Simulation summary

Compound  Symmetry  System  Method  Result
indium aluminum antimonide (In2AlSb3)  P1  substitutional magnesium impurity at the aluminum site, 1-in-6 replacement  hybrid DFT (HSE06)  electronic DOS in a window of about ±0.4 eV centered on the Fermi energy 0.342 states/eV per atom
Sr-Cu-Sn compound SrCuSn2  -  (001) surface slab, ~9 Å thick  hybrid DFT (HSE06)  computed band gap Eg 0.00 eV